DFT results

rev-vdW-DF2 predicts that WTi2Se6 (C2/m) has a N(E) within ~0.2 eV of EF of 0.588 states/eV per atom.